Compound & Symmetry & Method & Result \\
\hline
triclinic C₃₆H₃₀Ge₂O₂ & P1̄, triclinic & r²SCAN+rVV10 & volume per atom 10.4 Å³ per atom \\
Ba3Fe10SnO20 & C2/m & r²SCAN+U shifted to the HSE06 gap & refractive index in the long-wavelength limit 2.00; ε_∞ 4.00; n at 589 nm 2.07; birefringence Δn at long wavelengths 0.031; optical birefringence at 589 nm 0.035; ν_d 19 \\
tetragonal LaPt₂Ga₂ & P4/nmm, tetragonal & r2SCAN meta-GGA & volume-normalised absorption cross-section of a small spherical particle in water over 400–700 nm 23 μm²/μm³; volume-normalised absorption cross-section of a small spherical particle in water over 700–1350 nm 6.0 μm²/μm³ \\
triclinic C₁₈H₂₆MgN₈O₁₀S₂ & P1̄, triclinic & r²SCAN+rVV10 shifted to the HSE06 gap & direct absorption edge (α = 1 μm⁻¹) 4.50 eV; theoretical absorption onset relative to the band gap 0.06 eV; direct absorption edge (α = 10 μm⁻¹) 4.52 eV; linear absorption coefficient (direct transitions, 589 nm) 0.00 per μm; theoretical maximum power conversion efficiency of a 0.5 μm thick solar cell from direct absorption 0.0 % \\